Simulation summary

α-quartz germanium dioxide, Mg atom occupying a Ge lattice site, charge +2, spin 2, about C1 symmetry, nucleus: Mg with 5 O at 2.00 to 2.24 Å, part of the defect, 3.42 Å from the atom with the most spin | HSE06 (remark: a lower, rearranged state exists; the ground state is unsure; the isotropic part lacks core polarization) | principal value of A(²⁵Mg) with the lowest magnitude 2.17 MHz | ²⁵Mg A-tensor eigenvalue ranked second by absolute value 2.25 MHz | largest-magnitude principal value of the ²⁵Mg hyperfine tensor 2.35 MHz
Si4O5N2 film on the Si(001) substrate, N atom (bonded to 3 Si at 1.72 to 1.76 Å; 3.4 Å from the defect's centre; 3.9 Å into the amorphous Si4O5N2 from the interface) at an N dangling bond (backed by two Si) with added F (charge 0; 3.7 Å into the amorphous Si4O5N2 from the interface) in a stack | PBEsol ΔSCF on HSE06 geometries (remark: atoms' shifts narrowly missed their lab check; one small model of the interface) | N 1s binding energy shift with respect to the same atom without the defect 0.25 eV | initial-state term of ΔE_B(N 1s) relative to the same atom in the defect-free model 0.27 eV | ΔE_B^final(N 1s), screening term only, vs. the same atom without the defect -0.02 eV
RhAl [Pm-3m], Ni migration by the vacancy mechanism, on Al's site, paired with a vacancy of Al | r2SCAN (remark: this method missed its lab check) | activation energy for diffusion with a frozen-in vacancy concentration 2.75 eV
c-indium oxide, Mo-vacancy pair (Mo_In–V_In), charge +1, spin 1/2, on the In site with 6 O at a mean 2.18 Å and the In site with 6 O at a mean 2.19 Å, about C1 symmetry, nucleus: In with 6 O at 2.11 to 2.27 Å, 2.22 Å from the atom with the most spin | HSE06 (remark: this charge is never the stable one) | atomic spin population (Voronoi partitioning) -0.006 electrons | N_s↑ − N_s↓ in the atom's PAW sphere -0.003 electrons | PAW-sphere p spin population of the atom -0.006 electrons | N_d↑ − N_d↓ in the atom's PAW sphere -0.001 electrons
α-Al2O3 [R-3c], Y on Al's site next to a vacancy of O, net spin 0 μB at charge +2 and 1 μB at charge +1, in a metastable form at charge +1 | HISS (remark: such values missed their lab check) | vertical emission energy for radiative electron capture at charge state +2 3.50 eV | vertical optical ionization energy, electron to the conduction band, initial charge state +1 6.61 eV | vertical transition energy for radiative hole capture, initial charge state +1 2.84 eV | vertical valence-band-to-defect transition energy, initial charge +2 5.94 eV
reaction NiCl2(g) + SiH(CH3)3(g) → Ni(s) + SiCl(CH3)3(g) + HCl(g) | CCSD(T) with measured sublimation enthalpies | enthalpy of reaction at 298 K -2.22 eV
bare InP(110) surface, surface In atom (bonded to 2 P, and to O of the adsorbate; 0.6 Å below the adsorbate-free surface's top heavy atom) beside reacted RuO4 (split into O3Ru (on In and P) and O (on In and P)), θ = 0.68 nm⁻² | r²SCAN on r²SCAN+rVV10 geometries (remark: other products may be lower) | ground-state partial charge on In from Bader analysis 1.07 e | q_Bader(In) with the core hole (hole charge included) 1.23 e
vapor-phase conversion of IrCl3 to Ir(CH3CH(CH3)O)Cl2 by protonolysis with CH3CH(CH3)OH (byproduct HCl) | r²SCAN-D4//ωB97X-D3(BJ) (remark: the same calculation in ωB97M-V missed its lab check on transition metals' reaction enthalpies; strong spin-orbit coupling is left out) | reaction enthalpy ΔH_r (298 K) 16.4 kJ mol⁻¹
Mo(PF3)4 adsorbed on Mo/N-terminated β-Mo2N(001) | rev-vdW-DF2 (remark: this method missed its lab check; some starts fell apart, so it may be short-lived) | ΔE_form (ref. Mo(s), HF(g), PH3(g), H2(g)) -10.00 eV
non-crystalline In–Ga–Zn oxide with [In]:[Ga]:[Zn] = 5:1:3, 14 O atoms (those within 4 Å of the defect) at an O vacancy holding one H (charge +1; as H on metal; the missing O was bonded to 2 In and 2 Zn; nearest metals Zn at 1.9 Å, Zn at 2.0 Å, In at 2.2 Å, In at 2.4 Å and Ga at 3.3 Å) | r2SCAN (remark: not checked against measurements; a learned potential made the glass; without the cell's charged background, about 0.2 eV higher per unit of positive charge) | mean initial-state chemical shift in O 1s binding energy with respect to the same sites in the defect-free host -0.02 eV
(100) crystal plane of beta-phase ZrF4, as a surface, ligand transfer F* + GaCl3 → Cl* + GaFCl2, which hands Cl to a top Zr atom (originally bonded to 6 F), simulation cell with a 1.54 nm² cross-section parallel to the surface | transition-state theory on HSE06-D3(BJ)//r²SCAN+rVV10 (remark: r2SCAN+rVV10 missed its lab check on barriers; a higher saddle may lie on the way; the products lie above the transition state) | log10 of the rate constant (s⁻¹) from the adsorbed state at 150 °C 5.8 | log10 of the rate constant (s⁻¹) from the adsorbed state at 250 °C 7.0 | log10 of the rate constant (s⁻¹) from the adsorbed state at 350 °C 7.8
the reaction Al(CH3)2Cl* → Al(CH3)2* + Cl* on Al/Co-terminated CoAl(110) precovered with 14.3 Al per nm², 0.91 nm² cell | harmonic transition-state theory on rev-vdW-DF2 (remark: this method missed its lab check on clean surfaces' barriers; further bonds break past the saddle) | log10 γ at 300 °C, γ = reaction probability per gas-surface collision 0.0
single manganese atom substituted into the molybdenum lattice 5.2 Å beneath the (111) face | RPBE on rescaled rev-vdW-DF2 geometries (remark: the same calculation in rev-vdW-DF2 missed its lab check on pure metals) | energy change on replacing one Mo with Mn (free-atom Mn and solid Mo references) -2.65 eV
tetragonal copper dialuminide [I4/mcm, no. 140], Hf randomly substituted for Al, concentration 18% on the aluminum sublattice, 11.9 per 100 sites overall, frozen ions, orientationally averaged | LDA + Kubo-Greenwood on PBEsol geometries | electrical resistivity in the T → 0 limit 97.1 micro-ohm cm | specific residual resistivity of the defects ρ_0/c 8.2 μΩ cm per % of sites
P63mc phase of ZnO incorporating 2.6×10²¹ As atoms per cm³ in place of 6.25% of its Zn atoms, neutral dopants repeated periodically, r2SCAN lattice constants of the undoped host, site symmetry m (C_s), SOC neglected | HSE06 on r²SCAN geometries (remark: this method missed its lab check) | rigid-band blue shift of the absorption edge of the undoped host at the same electron density 1.999 eV | rigid-band electron optical effective mass of the undoped host at equal carrier density 0.550 m_0 | bare plasma frequency ω_p of the pristine host under rigid-band n-type doping to the same carrier density 2.57 eV
w-Al0.86B0.14N(0001) parallel-plate capacitor (MoSi2(110) plates, shorted, V = 0), 8 cation planes thick, ordered alloy with zigzag chains of the rarer cation, tetragonal MoSi2 strained to fit the film, abrupt single-domain model, at the interface that the polarization points toward | r²SCAN+rVV10 (remark: not checked against measurements; an electrode reconstructed) | density of atomic contacts across the interface between film-side Al and electrode-side Si 9.0 per nm² | shortest contact distance between film Al and electrode Si atoms 2.52 angstrom | ⟨d⟩ of Al(film)–Si(electrode) contacts 2.64 angstrom | density of atomic contacts across the interface between film-side N and electrode-side Mo 1.8 per nm² | shortest contact distance between film N and electrode Mo atoms 2.52 angstrom | ⟨d⟩ of N(film)–Mo(electrode) contacts 2.52 angstrom
zinc-blende ZnSe, P atom occupying a Se lattice site, spin magnetic moments of 1 and 0 μB in charge states 0 and -1, respectively | HISS (remark: such values missed their lab check) | effective phonon frequency ħΩ for charge state 0 in the 0/-1 configuration coordinate diagram 16 meV | lattice relaxation energy in charge state -1, starting from the relaxed structure of charge state 0 0.64 eV | Huang–Rhys factor S for relaxation in charge state -1 from the geometry of charge state 0 23 | effective phonon frequency ħΩ for charge state -1 in the 0/-1 configuration coordinate diagram 27 meV | luminescence band width at 0 K for capture of an electron by the defect with charge 0 0.30 eV
zinc-blende gallium phosphide, Si-Te pair (Si_Ga–Te_P), q = +1, S = 1/2, approximately C_3v symmetry | HSE06 (remark: this charge is never the stable one) | summed spin population Σρ(Ga) 0.28 electrons | summed spin population Σρ(P) 0.27 electrons | summed spin population Σρ(Si) 0.41 electrons | summed spin population Σρ(Te) 0.04 electrons
monoclinic zirconia [P2_1/c, no. 14], Ca-F pair (Ca_Zr–F_O), charge 0, spin 1/2, on the O site with 3 Zr at a mean 2.09 Å, about C1 symmetry, nucleus: Zr with 7 O at 1.99 to 2.35 Å, 2.14 Å from the atom with the most spin | r²SCAN on HSE06 geometries (remark: this charge is never the stable one) | e²qQ/h (⁹¹Zr) -40.4 MHz | atomic spin population (Voronoi partitioning) -0.012 electrons
amorphous InZnO_x (In/Zn = 1/2), In atom (bonded to 5 O; 2.73 Å from the defect) at interstitial H (charge +1; as a hydroxyl; nearest metals Zn at 2.3 Å, In at 2.7 Å, Zn at 2.8 Å, In at 2.9 Å and Zn at 3.0 Å) | r2SCAN (remark: such values missed their lab check, which had only other elements; a learned potential made the glass; includes a lasting rearrangement of the glass) | C_Q(¹¹⁵In) 152 MHz | electric-field-gradient (EFG) asymmetry η 0.89
interstitial H near the interface of monoclinic ZrO2(001) on amorphous SiO2, 0.1 Å into the amorphous SiO2 from interface 1, bonded to 1 O at charge +1, bonded to 1 Si + 1 Zr at charge -1 | r2SCAN (remark: one site in one model; the H stays a proton, with its electrons on the stack's own atoms; a charge may be bound only by the small cell; the same calculation in HSE06 missed its lab check) | effective correlation energy U_eff at charge state 0 -1.58 eV
amorphous In-Ga-Zn oxide (In:Ga:Zn = 3:2:1), H atom (of a hydroxyl; nearest O at 0.982 and 1.95 Å; its O has In at 2.11 Å (which has 5 O), Ga at 2.15 Å (5 O), In at 2.33 Å (6 O)) at interstitial H (charge -1; as a hydroxyl; nearest metals Ga at 2.4 Å, Ga at 2.5 Å, In at 2.6 Å, In at 2.9 Å and Ga at 3.3 Å) | LAK on r²SCAN geometries (remark: such values missed their lab check, which had only other elements; a learned potential made the glass; metals trap two of the electrons, and in HSE06 such forms are almost never as stable as charge +1) | NQCC C_Q for ²H 0.240 MHz | electric-field-gradient (EFG) asymmetry η 0.03
gas-phase formation of WH2(O)2 and AlH2Cl from WH(O)2Cl and AlH3 via ligand exchange | PBE0-D3(BJ)//ωB97X-D3(BJ) (remark: not checked against measurements) | reaction enthalpy ΔH_r (298 K) -8.8 kJ mol⁻¹
α-cristobalite SiO2(101) with 4.9 single silanols per nm², etch step (*O)3SiF + H2O(g) → (*O)2SiF(OH) + *OH (H2O breaking the Si-O back bond; biaxially strained by +4%), 1.76 nm² cell | r²SCAN+rVV10 (remark: this method missed its lab check on barriers; a higher saddle may lie on the way; the reference surface relaxed to a lower form) | forward barrier from the adsorbed state 1.50 eV | TS energy relative to isolated reactants 0.81 eV | back-reaction barrier 0.81 eV
(OH + H)/Ge(100)-(2×1) (one pair per dimer, all OH on one side of the row), F atom (in F5W; bonded to W; accepting an H bond from O; one of 4 alike) of the adsorbed product of the step O-H* + WF6 → O-WF5* + HF, θ = 0.78 nm⁻² | r²SCAN on r²SCAN+rVV10 geometries (remark: the product may have lower forms) | ground-state partial charge on F from Bader analysis -0.64 e | max–min spread in initial-state F 1s chemical shifts among like atoms 0.37 eV
gas-phase dissociative electron attachment e⁻ + SbMe2(NHtBu) → SbMe(NHtBu)⁻ + CH3 | r²SCAN-D4//ωB97X-D3(BJ) (remark: not checked against measurements) | thermochemical threshold E_th(0 K) 1.36 eV
diffusion of B on interstitial sites along the (113) twin boundary in TiSi2 of C54 type, lattice parameters labelled so that a < b < c | PBEsol (remark: not checked against measurements) | defect formation energy at the boundary minus that of the same defect in bulk TiSi2 -0.85 eV
gas-phase dissociative ionization e⁻ + La(OH)(OiPr)2 → La(OiPr)2 + OH⁺ + 2 e⁻ | PBE0-D3(BJ)//ωB97X-D3(BJ) (remark: not checked against measurements) | thermochemical threshold E_th(0 K) 17.88 eV
Sc:Hf0.5Zr0.5O2 in the antipolar Pbca phase, 12.5 cation% Sc, with compensating V_O on 3.12% of O sites, coherent with the (001) plane of the polar phase at +2% biaxial strain, in its own most stable orientation, one SQS supercell (Hf14Zr14Sc4O62) | r²SCAN+rVV10 (remark: not checked against measurements) | energy relative to the polar o-phase (Pca2_1) film -18.1 meV per formula unit
Ir(111), with a quarter layer of O in fcc hollows (2×2), C atom (bonded to 2 H, N and C) of intact adsorbed HNEtMe, coverage 0.98 per nm² | PBEsol ΔSCF on r²SCAN+rVV10 geometries (remark: not checked against measurements) | core-level C 1s binding-energy shift (relative to C bonded to 2 H, N and C in gaseous HNEtMe, after adding the adsorbate-free surface's work function) -0.42 eV
interfacial diffusion of Pd at the Cu(111)/β-Si3N4(0001) coincidence interface, 9:1 heterointerface supercell, azimuthal angle 0°, misfit strain of -0.3% and -0.3% accommodated in Si3N4 | RPBE (remark: the same calculation in r2SCAN missed its lab check; an idealized interface; may depend on the cell's width) | activation energy in the easiest direction minus the bulk value -0.18 eV | activation energy of the triple product sδD_gb minus that of bulk diffusion (easiest direction) -0.29 eV
cubic BAs [F-43m], As on B's site next to interstitial H, charge +1, atom: As with 3 B at 2.04 to 2.06 Å and 1 As at 2.35 Å, bonded to the defect's own As | HSE06 ΔSCF on r²SCAN geometries (remark: such values missed their lab check; one k-point can split like atoms by about 0.3 eV) | ΔE_B(As 3d) relative to the perfect crystal 0.82 eV